GGA-PBEsol run on MoSSe, two-dimensional structure, +0.5% uniaxial strain in its plane, at right angles to a shortest lattice vector (remark: doubtful) finished: ionization potential (IP) = 6.06 eV